DFT results

r2SCAN predicts that interstitial O at the coincidence interface of RhAl(110) with O-terminated α-quartz SiO2(0001) (1 solute per 1.25 nm², 10:6 surface unit cell match, twist angle 0°, SiO2 strain 0.9% and -1.1%) (remark: not checked against measurements; an idealized interface, with no sites tried inside the SiO2; the partner has distorted; the conductor would break within itself first; the fracture surfaces are metastable; the bare oxygen-rich face may have a lower form) has a surface segregation energy of an interstitial solute from bulk RhAl onto the RhAl fracture surface (< 0 when bound) of -3.71 eV.